First-principles data

PBE0-D3(BJ) run on gaseous Ga(iBu)Cl2 finished: Ga-C distance (centre to ligand) = 1.948 Å, Ga-Cl distance (centre to ligand) = 2.136 Å, intrinsic atomic orbital charge on the central Ga = 0.82 e, Bader charge on the central Ga = 1.46 e
ωB97X-D3(BJ) run on gaseous Ga(iPr)2, name: diisopropylgallium finished: Ga-C distance (center to ligand) = 2.021 Å, C-Ga-C angle = 116 degrees
ωB97X-D3(BJ) run on gaseous GaMe(NMe2), name: (dimethylamido)(methyl)gallium finished: Ga-C distance (center to ligand) = 1.994 Å, Ga-N distance = 1.840 Å, C-Ga-N angle = 117 degrees
ωB97X-D3(BJ) run on gaseous GaMe2(OSiMe3), name: dimethyl(trimethylsiloxo)gallium finished: Ga-C distance (center to ligand) = 1.955 Å, Ga-O distance = 1.794 Å, C-Ga-C angle = 130 degrees, smallest C-Ga-O angle = 113 degrees, largest C-Ga-O angle = 117 degrees
PBE0-D3(BJ) run on gaseous [Ga(iBu)3]2 finished: Ga-C distance (centre to ligand) = 1.975 Å, intrinsic atomic orbital charge on the central Ga = 0.79 e, Bader charge on the central Ga = 1.27 e, distance between the two central atoms = 3.573 Å
ωB97X-D3(BJ) run on the transition state of the gas-phase silylation Ga(CH3)3 + SiH4 → Ga(SiH3)(CH3)2 + CH4, singlet path finished: Ga-C distance (breaking bond) = 2.18 Å, Ga-C Mayer bond order (breaking bond) = 0.60, H-Si distance (breaking bond) = 1.88 Å, H-Si Mayer bond order (breaking bond) = 0.37, Ga-Si distance (forming bond) = 2.61 Å, Ga-Si Mayer bond order (forming bond) = 0.45
ωB97X-D3(BJ) run on the reactant complex of the gas-phase ligand exchange Ga(CH3)3 + SiH3N(CH3)2 → Ga(N(CH3)2)(CH3)2 + SiH3CH3, singlet finished: Ga-C distance (bond that the reaction breaks) = 2.00 Å, Ga-C Mayer bond order (bond that the reaction breaks) = 1.01, Si-N distance (bond that the reaction breaks) = 1.77 Å, Si-N Mayer bond order (bond that the reaction breaks) = 0.92, Ga-N distance (bond that the reaction forms) = 2.19 Å, Ga-N Mayer bond order (bond that the reaction forms) = 0.31
ωB97X-D3(BJ) run on transition structure for formation of Ga(C2H5)2Cl and SiH2ClCH2CH3 via gas-phase ligand exchange of Ga(C2H5)3 with SiH2Cl2, singlet-state reaction finished: Ga-C distance (breaking bond) = 2.27 Å, Ga-C Mayer bond order (breaking bond) = 0.35, Si-Cl distance (breaking bond) = 2.31 Å, Si-Cl Mayer bond order (breaking bond) = 0.68, Ga-Cl distance (forming bond) = 2.33 Å, Ga-Cl Mayer bond order (forming bond) = 0.55
ωB97X-D3(BJ) run on gaseous GaMe2(NHtBu)⁺, doublet, cation of: (tert-butylamido)dimethylgallium finished: Ga-C distance (center to ligand) = 1.934 Å, Ga-N distance = 2.022 Å, C-Ga-C angle = 144 degrees, C-Ga-N angle = 108 degrees
ωB97X-D3(BJ) run on gaseous GaMe2(AsH3)⁻, singlet, anion of: (arsine)dimethylgallium finished: Ga-C distance (center to ligand) = 2.085 Å, Ga-As distance = 2.802 Å, As-Ga-C angle = 100 degrees, C-Ga-C angle = 98 degrees
ωB97X-D3(BJ) run on gaseous GaMe2(NMe2)⁻, doublet, anion of: (dimethylamido)dimethylgallium (remark: the ion is at best metastable) finished: Ga-C distance (center to ligand) = 2.028 Å, Ga-N distance = 1.936 Å, C-Ga-C angle = 113 degrees, C-Ga-N angle = 108 degrees
ωB97X-D3(BJ) run on gaseous Ga(CH2Ph)Cl2⁺, doublet, cation of: (benzyl)dichlorogallium finished: Ga-C distance (center to ligand) = 2.066 Å, Ga-Cl distance (center to ligand) = 2.088 Å, C-Ga-Cl angle = 115 degrees, Cl-Ga-Cl angle = 130 degrees
ωB97X-D3(BJ) run on gaseous GaMeI2⁺, doublet, cation of: diiodo(methyl)gallium finished: Ga-C distance = 1.923 Å, Ga-I distance (center to ligand) = 2.499 Å, smallest C-Ga-I angle = 139 degrees, largest C-Ga-I angle = 140 degrees, I-Ga-I angle = 80 degrees
ωB97X-D3(BJ) run on gaseous GaMe2(NC4H8)⁺, doublet, cation of: dimethyl(pyrrolidino)gallium finished: Ga-C distance (center to ligand) = 1.932 Å, Ga-N distance = 2.027 Å, C-Ga-C angle = 145 degrees, C-Ga-N angle = 108 degrees
ωB97X-D3(BJ) run on gaseous Ga(CH2tBu)Cl2⁺, doublet, cation of: dichloro(neopentyl)gallium finished: Ga-C distance (center to ligand) = 2.170 Å, Ga-Cl distance (center to ligand) = 2.076 Å, C-Ga-Cl angle = 111 degrees, Cl-Ga-Cl angle = 137 degrees
ωB97X-D3(BJ) run on the reactant complex of the gas-phase protolysis Ga(CH3)3 + N2H4 → Ga(NH2NH)(CH3)2 + CH4, singlet finished: Ga-C distance (bond that the reaction breaks) = 2.00 Å, Ga-C Mayer bond order (bond that the reaction breaks) = 0.99, H-N distance (bond that the reaction breaks) = 1.01 Å, H-N Mayer bond order (bond that the reaction breaks) = 0.98, Ga-N distance (bond that the reaction forms) = 2.18 Å, Ga-N Mayer bond order (bond that the reaction forms) = 0.37
ωB97X-D3(BJ) run on gaseous GaMe2Et⁻, doublet, anion of: ethyldimethylgallium (remark: the ion is at best metastable) finished: Ga-C distance (center to ligand) = 2.043 Å, C-Ga-C angle = 110 degrees
ωB97X-D3(BJ) run on the gas-phase silylation Ga(CH3)3 + Si2H6 → Ga(SiH3)(CH3)2 + SiH3CH3 finished: Ga-C distance (reacting bond in the first reactant) = 1.97 Å, Ga-C Mayer bond order (reacting bond in the first reactant) = 1.03, Hirshfeld charge on the Ga in the first reactant = 0.52 e, Si-Si distance (reacting bond in the second reactant) = 2.33 Å, Si-Si Mayer bond order (reacting bond in the second reactant) = 0.95, Hirshfeld charge on the Si at the reaction site in the second reactant = 0.2 e